Q: What does r2SCAN+rVV10 give for C8H5NO2 in P-1?
A: The elastic stiffness C24 is -3.0 GPa, the elastic stiffness C25 is -6.2 GPa, the elastic stiffness C26 is 3.2 GPa, the elastic stiffness C34 is -9.7 GPa, the elastic stiffness C35 is -8.7 GPa and the elastic stiffness C36 is 4.3 GPa.

Task: estimate the r2SCAN meta-GGA result for NbLaSr₂N₄ in Pmn2₁, #31.
Answer: elastic stiffness C44 47.3 GPa, elastic stiffness C55 43.1 GPa and elastic stiffness C66 0.8 GPa

Q: What does r2SCAN meta-GGA give for Nb₂Ta₄C₅ in C2/m, #12?
A: The elastic stiffness C46 is 31.6 GPa.

Task: estimate the r2SCAN meta-GGA result for Pd₄LaSb in Cmmm, #65.
Answer: elastic stiffness C44 22.5 GPa, elastic stiffness C55 50.0 GPa and elastic stiffness C66 38.3 GPa

Task: estimate the r2SCAN meta-GGA result for AlTa₂Ti in P4/mmm, #123 (remark: elastically unstable).
Answer: elastic stiffness C11 166 GPa, elastic stiffness C12 221 GPa, elastic stiffness C13 103 GPa, elastic stiffness C33 275 GPa, elastic stiffness C44 84.6 GPa and elastic stiffness C66 133 GPa

Q: What does r2SCAN meta-GGA give for Rh5ZnAl4 in P4/mmm?
A: The elastic stiffness C11 is 363 GPa, the elastic stiffness C12 is 137 GPa, the elastic stiffness C13 is 138 GPa, the elastic stiffness C33 is 353 GPa, the elastic stiffness C44 is 120 GPa and the elastic stiffness C66 is 121 GPa.

Task: estimate the r2SCAN+rVV10 result for Bi₃InMgLa in P2₁/m, #11.
Answer: elastic stiffness C46 -1.2 GPa

Q: What does r2SCAN meta-GGA give for Ga₆Fe₆Lu in Immm, #71?
A: The elastic stiffness C44 is 50.5 GPa, the elastic stiffness C55 is 78.9 GPa and the elastic stiffness C66 is 56.3 GPa.

Q: What does r2SCAN meta-GGA give for TiZrO₄ in I4₁md, #109?
A: The elastic stiffness C11 is 430 GPa, the elastic stiffness C12 is 36.1 GPa, the elastic stiffness C13 is 154 GPa, the elastic stiffness C33 is 494 GPa, the elastic stiffness C44 is 105 GPa and the elastic stiffness C66 is 35.9 GPa.

Q: What does r2SCAN meta-GGA give for Rb₂U₃O₁₄Te₂ in P1̄, #2?
A: The elastic stiffness C45 is 4.3 GPa, the elastic stiffness C46 is 4.0 GPa and the elastic stiffness C56 is 8.9 GPa.

Task: estimate the r2SCAN meta-GGA result for Mg3Ti2VN6 in P-1.
Answer: elastic stiffness C24 -2.9 GPa, elastic stiffness C25 2.1 GPa, elastic stiffness C26 -2.0 GPa, elastic stiffness C34 8.5 GPa, elastic stiffness C35 10.2 GPa and elastic stiffness C36 9.0 GPa

Q: What does r2SCAN meta-GGA give for Sn₂Au₃Ca in C2/m, #12?
A: The elastic stiffness C46 is 1.4 GPa.

Q: What does r2SCAN meta-GGA give for Nb₂TiC₃ in C2/m, #12?
A: The elastic stiffness C46 is 27.8 GPa.

Task: estimate the r2SCAN+rVV10 result for C₂₄H₄₄Cu₂O₁₀ in P1̄, #2.
Answer: elastic stiffness C11 22.7 GPa, elastic stiffness C12 7.1 GPa, elastic stiffness C13 6.2 GPa, elastic stiffness C22 15.4 GPa, elastic stiffness C23 4.0 GPa and elastic stiffness C33 11.0 GPa

Task: estimate the r2SCAN+rVV10 result for C6H4BO2Br in C2/c.
Answer: elastic stiffness C44 1.7 GPa, elastic stiffness C55 3.5 GPa, elastic stiffness C66 1.0 GPa, elastic stiffness C15 -0.2 GPa, elastic stiffness C25 0.0 GPa and elastic stiffness C35 -1.4 GPa

Q: What does r2SCAN meta-GGA give for Sr7NbSi2N9 in P21/m?
A: The elastic stiffness C44 is 41.2 GPa, the elastic stiffness C55 is 60.6 GPa, the elastic stiffness C66 is 49.6 GPa, the elastic stiffness C15 is -13.4 GPa, the elastic stiffness C25 is 7.7 GPa and the elastic stiffness C35 is -27.6 GPa.

Task: estimate the r2SCAN+rVV10 result for C₁₄H₁₄CdCl₂N₂O₄ in P1̄, #2.
Answer: elastic stiffness C45 4.1 GPa, elastic stiffness C46 -2.7 GPa and elastic stiffness C56 -1.8 GPa

Q: What does r2SCAN+U give for KMnCl3 in P4/mbm?
A: The elastic stiffness C11 is 51.3 GPa, the elastic stiffness C12 is 21.7 GPa, the elastic stiffness C13 is 25.9 GPa, the elastic stiffness C33 is 63.9 GPa, the elastic stiffness C44 is 17.9 GPa and the elastic stiffness C66 is 20.5 GPa.

Q: What does r2SCAN+rVV10 give for Y₄LaTe₅ in Immm, #71?
A: The elastic stiffness C44 is 9.4 GPa, the elastic stiffness C55 is 76.2 GPa and the elastic stiffness C66 is 10.7 GPa.

Q: What does r2SCAN meta-GGA give for ZnIrNi₂ in Pmm2, #25?
A: The elastic stiffness C11 is 383 GPa, the elastic stiffness C12 is 155 GPa, the elastic stiffness C13 is 186 GPa, the elastic stiffness C22 is 390 GPa, the elastic stiffness C23 is 137 GPa and the elastic stiffness C33 is 351 GPa.

Q: What does r2SCAN meta-GGA give for PtY₃N in Cmcm, #63?
A: The elastic stiffness C44 is 7.5 GPa, the elastic stiffness C55 is 60.3 GPa and the elastic stiffness C66 is 46.8 GPa.

Q: What does r2SCAN meta-GGA give for Hf6ZnAs2 in P-62m?
A: The elastic stiffness C11 is 249 GPa, the elastic stiffness C12 is 92.9 GPa, the elastic stiffness C13 is 91.7 GPa, the elastic stiffness C33 is 200 GPa and the elastic stiffness C44 is 95.6 GPa.

Task: estimate the r2SCAN+U result for Co₃NiF₈ in P1, #1.
Answer: elastic stiffness C44 14.0 GPa, elastic stiffness C55 13.8 GPa, elastic stiffness C66 7.8 GPa, elastic stiffness C14 5.9 GPa, elastic stiffness C15 -0.1 GPa and elastic stiffness C16 0.3 GPa

Q: What does r2SCAN meta-GGA give for Sr3Pd4Ge2 in C2/m?
A: The elastic stiffness C44 is 26.4 GPa, the elastic stiffness C55 is 21.8 GPa, the elastic stiffness C66 is 10.2 GPa, the elastic stiffness C15 is -6.2 GPa, the elastic stiffness C25 is -11.1 GPa and the elastic stiffness C35 is 4.7 GPa.

Task: estimate the r2SCAN meta-GGA result for glaserite-type Ru₂NaRb₃O₈.
Answer: elastic stiffness C11 51.0 GPa, elastic stiffness C12 18.9 GPa, elastic stiffness C13 11.6 GPa, elastic stiffness C33 83.2 GPa, elastic stiffness C44 12.8 GPa and elastic stiffness C14 0.7 GPa

Task: estimate the r2SCAN meta-GGA result for AlGa₃Cu₄Se₈ in P1, #1.
Answer: elastic stiffness C44 28.3 GPa, elastic stiffness C55 44.0 GPa, elastic stiffness C66 44.0 GPa, elastic stiffness C14 -0.5 GPa, elastic stiffness C15 0.1 GPa and elastic stiffness C16 0.0 GPa

Q: What does r2SCAN meta-GGA give for PtAgSbS₃ in P2₁2₁2₁, #19?
A: The elastic stiffness C11 is 24.5 GPa, the elastic stiffness C12 is 23.5 GPa, the elastic stiffness C13 is 22.2 GPa, the elastic stiffness C22 is 87.3 GPa, the elastic stiffness C23 is 31.2 GPa and the elastic stiffness C33 is 53.3 GPa.

Task: estimate the r2SCAN meta-GGA result for Al₅Cu₂La in Immm, #71.
Answer: elastic stiffness C44 58.7 GPa, elastic stiffness C55 65.0 GPa and elastic stiffness C66 81.1 GPa

Task: estimate the r2SCAN meta-GGA result for AlTiPt₂ in Pmmn, #59.
Answer: elastic stiffness C11 309 GPa, elastic stiffness C12 101 GPa, elastic stiffness C13 194 GPa, elastic stiffness C22 430 GPa, elastic stiffness C23 121 GPa and elastic stiffness C33 314 GPa

Q: What does r2SCAN meta-GGA give for NaCs₂AsO₄ in P2₁/m, #11?
A: The elastic stiffness C46 is -1.6 GPa.

Q: What does r2SCAN meta-GGA give for AgYSeS in P2₁, #4?
A: The elastic stiffness C11 is 91.1 GPa, the elastic stiffness C12 is 47.0 GPa, the elastic stiffness C13 is 46.7 GPa, the elastic stiffness C22 is 102 GPa, the elastic stiffness C23 is 51.6 GPa and the elastic stiffness C33 is 100 GPa.

Q: What does r2SCAN meta-GGA give for Ni₂Ca₅As in I4/mcm, #140?
A: The elastic stiffness C11 is 75.9 GPa, the elastic stiffness C12 is 25.2 GPa, the elastic stiffness C13 is 30.6 GPa, the elastic stiffness C33 is 48.6 GPa, the elastic stiffness C44 is 26.8 GPa and the elastic stiffness C66 is 22.9 GPa.